We ran DFT (r2SCAN) on nickel telluride (Ni5Te) [C2/m] and found that its free-carrier plasma frequency is 2.99 eV, its r.m.s. Fermi speed is 2.11 ×10⁵ m/s, its electrical resistivity times electron MFP is 12.8 ×10⁻¹⁶ Ω m², its smallest principal plasma frequency is 2.48 eV, its maximum plasma energy ħω_p is 3.32 eV and its best-axis ρλ is 10.6 ×10⁻¹⁶ Ω m².